Computed values

Ir(Me-amd)(CO) adsorbed on Si-terminated IrSi(011) (axes b < a < c), Me-amd: N,N'-dimethylacetamidinate by rev-vdW-DF2 → Ir-C bond length within the adsorbate 1.85 Å, C-O bond length within the adsorbate 1.16 Å